Calculated properties

Formula; Symmetry; Theory; Remark; Result
monoclinic Au2IrLa4Rh; P2/m; r2SCAN; -; "elastic constant (C11) 96.4 GPa; elastic constant (C12) 47.3 GPa; elastic constant (C13) 51.0 GPa; elastic constant (C22) 97.7 GPa; elastic constant (C23) 51.5 GPa; elastic constant (C33) 83.6 GPa"
triclinic PS2Se2Y; P-1; r2SCAN+rVV10; -; "elastic constant (C11) 74.9 GPa; elastic constant (C12) 16.7 GPa; elastic constant (C13) 17.4 GPa; elastic constant (C22) 62.8 GPa; elastic constant (C23) 10.9 GPa; elastic constant (C33) 25.1 GPa"
triclinic C14H9CuN6S; P-1; r2SCAN+rVV10; -; "elastic constant (C44) 15.3 GPa; elastic constant (C55) 7.8 GPa; elastic constant (C66) 7.9 GPa; elastic constant (C14) -4.0 GPa; elastic constant (C15) -7.0 GPa; elastic constant (C16) 3.3 GPa"
cubic CuGaNiPt; F-43m; r2SCAN; elastically unstable; "elastic constant (C11) 135 GPa; elastic constant (C12) 226 GPa; elastic constant (C44) 90.3 GPa"
Pt3AlB; R-3c; r2SCAN; -; "elastic constant (C11) 326 GPa; elastic constant (C12) 223 GPa; elastic constant (C13) 192 GPa; elastic constant (C33) 226 GPa; elastic constant (C44) 86.7 GPa; elastic constant (C14) 28.1 GPa"
sternbergite (AgFe2S3); Cmce; r2SCAN; -; "elastic constant (C44) 5.9 GPa; elastic constant (C55) 10.8 GPa; elastic constant (C66) 21.2 GPa"
rhombohedral ClCuO2Ra2; R-3m; r2SCAN+rVV10; -; "elastic constant (C11) 69.5 GPa; elastic constant (C12) 40.2 GPa; elastic constant (C13) 34.0 GPa; elastic constant (C33) 58.7 GPa; elastic constant (C44) 12.8 GPa; elastic constant (C14) 5.3 GPa"
tetragonal CaIr2Sb2; P4/nmm; r2SCAN; -; "elastic constant (C11) 154 GPa; elastic constant (C12) 99.3 GPa; elastic constant (C13) 116 GPa; elastic constant (C33) 198 GPa; elastic constant (C44) 32.8 GPa; elastic constant (C66) 34.7 GPa"
orthorhombic InZnZr; Cmmm; r2SCAN; -; "elastic constant (C44) 73.2 GPa; elastic constant (C55) 87.0 GPa; elastic constant (C66) 59.9 GPa"
AuBiSb; P213; r2SCAN+rVV10; -; "elastic constant (C11) 125 GPa; elastic constant (C12) 58.6 GPa; elastic constant (C44) 21.2 GPa"
La2Ru3Ge; R-3m; r2SCAN; -; "elastic constant (C11) 174 GPa; elastic constant (C12) 111 GPa; elastic constant (C13) 108 GPa; elastic constant (C33) 226 GPa; elastic constant (C44) 25.9 GPa; elastic constant (C14) 1.8 GPa"
hexagonal B3F12La; P63/m; r2SCAN; -; "elastic constant (C11) 21.7 GPa; elastic constant (C12) 12.7 GPa; elastic constant (C13) 18.0 GPa; elastic constant (C33) 72.4 GPa; elastic constant (C44) 17.5 GPa"
orthorhombic CuNi3; Imm2; r2SCAN; -; "elastic constant (C11) 333 GPa; elastic constant (C12) 114 GPa; elastic constant (C13) 166 GPa; elastic constant (C22) 354 GPa; elastic constant (C23) 128 GPa; elastic constant (C33) 327 GPa"
Zr2ZnAs; P21/m; r2SCAN; -; "elastic constant (C44) 128 GPa; elastic constant (C55) 71.9 GPa; elastic constant (C66) 68.0 GPa; elastic constant (C15) 18.6 GPa; elastic constant (C25) -11.2 GPa; elastic constant (C35) 3.2 GPa"
monoclinic SnTe4Y4; C2/m; r2SCAN+rVV10; -; elastic constant (C46) -6.2 GPa
hexagonal AlFe3Zr2; P63/mmc; r2SCAN; -; "elastic constant (C11) 265 GPa; elastic constant (C12) 74.1 GPa; elastic constant (C13) 59.9 GPa; elastic constant (C33) 247 GPa; elastic constant (C44) 62.0 GPa"
rhombohedral F6MnZr; R-3; r2SCAN+U; -; elastic constant (C15) -1.2 GPa
orthorhombic F6HgPb2; Immm; r2SCAN; -; "elastic constant (C11) 92.4 GPa; elastic constant (C12) 61.5 GPa; elastic constant (C13) 61.6 GPa; elastic constant (C22) 126 GPa; elastic constant (C23) 66.7 GPa; elastic constant (C33) 117 GPa"
Na4SiO4; P-1; r2SCAN; -; "elastic constant (C44) 32.3 GPa; elastic constant (C55) 38.9 GPa; elastic constant (C66) 37.2 GPa; elastic constant (C14) -4.7 GPa; elastic constant (C15) 10.9 GPa; elastic constant (C16) -2.0 GPa"
orthorhombic Cu2KSe4V; Ama2; r2SCAN; -; "elastic constant (C11) 39.2 GPa; elastic constant (C12) 13.9 GPa; elastic constant (C13) 11.1 GPa; elastic constant (C22) 33.0 GPa; elastic constant (C23) 15.2 GPa; elastic constant (C33) 70.9 GPa"
triclinic Ga11Mn4; P-1; r2SCAN; -; "elastic constant (C11) 149 GPa; elastic constant (C12) 30.5 GPa; elastic constant (C13) 47.7 GPa; elastic constant (C22) 135 GPa; elastic constant (C23) 52.9 GPa; elastic constant (C33) 112 GPa"
orthorhombic AlMnV2; Immm; r2SCAN; -; "elastic constant (C11) 146 GPa; elastic constant (C12) 57.6 GPa; elastic constant (C13) 71.3 GPa; elastic constant (C22) 241 GPa; elastic constant (C23) 21.8 GPa; elastic constant (C33) 204 GPa"
SmTe2; P4/nmm; r2SCAN+rVV10; -; "elastic constant (C11) 95.8 GPa; elastic constant (C12) 61.0 GPa; elastic constant (C13) 34.5 GPa; elastic constant (C33) 120 GPa; elastic constant (C44) 29.8 GPa; elastic constant (C66) 29.4 GPa"
orthorhombic Pd3Sc2Si2; Pbam; r2SCAN; -; "elastic constant (C44) 87.6 GPa; elastic constant (C55) 90.0 GPa; elastic constant (C66) 81.4 GPa"
orthorhombic B6TiW4; Cmmm; r2SCAN; -; "elastic constant (C44) 264 GPa; elastic constant (C55) 266 GPa; elastic constant (C66) 239 GPa"
triclinic C18H12F4I2N2; P-1; r2SCAN+rVV10; -; "elastic constant (C24) 11.8 GPa; elastic constant (C25) -10.8 GPa; elastic constant (C26) -16.4 GPa; elastic constant (C34) 1.8 GPa; elastic constant (C35) -3.9 GPa; elastic constant (C36) -6.3 GPa"
Zr4CuN2; Cmcm; r2SCAN; -; "elastic constant (C44) 86.6 GPa; elastic constant (C55) 117 GPa; elastic constant (C66) 120 GPa"
monoclinic Co2Sc2Zr3; C2/m; r2SCAN; -; elastic constant (C46) -1.5 GPa
tetragonal MnPd3Si4Y2; P-4m2; r2SCAN; -; "elastic constant (C11) 200 GPa; elastic constant (C12) 74.8 GPa; elastic constant (C13) 95.4 GPa; elastic constant (C33) 216 GPa; elastic constant (C44) 77.1 GPa; elastic constant (C66) 60.5 GPa"
orthorhombic Ag2GeMgS4; Pmn21; r2SCAN; -; "elastic constant (C11) 77.8 GPa; elastic constant (C12) 46.2 GPa; elastic constant (C13) 37.8 GPa; elastic constant (C22) 83.2 GPa; elastic constant (C23) 48.7 GPa; elastic constant (C33) 99.5 GPa"
monoclinic Mg2Mn3S8V; C2/m; r2SCAN; -; "elastic constant (C11) 116 GPa; elastic constant (C12) 53.4 GPa; elastic constant (C13) 47.8 GPa; elastic constant (C22) 122 GPa; elastic constant (C23) 45.0 GPa; elastic constant (C33) 123 GPa"
IrP3O9; Cc; r2SCAN; -; "elastic constant (C11) 125 GPa; elastic constant (C12) 52.8 GPa; elastic constant (C13) 35.4 GPa; elastic constant (C22) 118 GPa; elastic constant (C23) 48.4 GPa; elastic constant (C33) 87.1 GPa"